{"compound": "polar Pca2₁ Hf0.5Zr0.5O2 with cation-site fractions of 3.12% Ge and 3.12% Ce", "system": "fully relaxed, one Hf15Zr15GeCeO64 SQS, uniform shift-across (SA) switching path through Pbcm, O passing through the cation planes", "method": "r²SCAN+rVV10", "remark": "not checked against measurements", "polarisation switching barrier [meV per formula unit]": 148.9, "E_reversed − E_initial (dopants fixed in place) [meV per formula unit]": 2.1, "Psp (half the switching charge along c) [μC/cm²]": 71.9}
{"compound": "Sr-doped polar orthorhombic HfO2 (Pca2₁) with Sr on 6.25% of cation sites and charge-compensating vacancies on 3.12% of O sites", "system": "(001) thin film, +2% epitaxial strain, one Hf30Sr2O62 SQS supercell, lowest unconstrained path found for ferroelectric switching of 32 f.u.", "method": "r2SCAN", "remark": "not checked against measurements; the path passes a structure below both polar states", "polarisation switching barrier [meV per formula unit]": 29.5}
{"compound": "Er-doped polar orthorhombic ZrO2 (Pca2₁) with Er on 6.25% of cation sites and charge-compensating vacancies on 1.56% of O sites", "system": "ε = 0% (biaxial), (111) film, Zr30Er2O63 SQS supercell, uniform P reversal, spacer and polar layers trading places", "method": "r2SCAN", "remark": "not checked against measurements", "polarisation switching barrier [meV per formula unit]": 32.4, "E_reversed − E_initial (dopants fixed in place) [meV per formula unit]": 14.4, "Psp (half the switching charge along c) [μC/cm²]": 46.0}
{"compound": "polar orthorhombic (Pca21) Hf0.5Zr0.5O2 with Al on 3.12% of the cation sites and H on 1.56% of the anion sites", "system": "stress-free, one quasi-random Zr16Hf15AlO63H cell, uniform polarization reversal with oxygen crossing the cation planes, through Pbcm", "method": "PBEsol", "remark": "not checked against measurements", "polarisation switching barrier [meV per formula unit]": 147.8, "E_reversed − E_initial (dopants fixed in place) [meV per formula unit]": 16.7, "Psp (half the switching charge along c) [μC/cm²]": 69.5}